First-principles data

- Hf4Sn2N3 (P-6m2): r2SCAN shear modulus 84 GPa, Young's modulus 213 GPa